compound	case	functional	remark	result
an N vacancy with added H near the interface of Al2O3 on Al0.25Ga0.75N(0001)	1.5 Å into the Al0.25Ga0.75N from interface 1, the Ga face, (0001), of Al0.25Ga0.75N against Al2O3	HISS	one site in one model; the passivant doesn't stay bonded at the defect; includes a wider rearrangement of the stack; its depth differs with its charge; the same calculation in HSE06 missed its lab check	ε(+4/+2) − E_VBM, Al₀.₂₅Ga₀.₇₅N 2.60 eV; ε(+2/0) − E_VBM, Al₀.₂₅Ga₀.₇₅N 3.10 eV
interstitial H near the SiO₂/Al₀.₂₅Ga₀.₇₅N interfaces on both polar faces	0.0 Å into the amorphous SiO2 from interface 2, the N face, (000-1), of Al0.25Ga0.75N against SiO2, bonded to 1 O at charge +1, bonded to 1 N at charge -1	r²SCAN	one site in one model; a metastable level in HSE06; the H stays a proton, with its electrons on the stack's own atoms; its depth differs with its charge; the same calculation in HSE06 missed its lab check	ε(+1/0) − E_VBM, Al₀.₂₅Ga₀.₇₅N 2.50 eV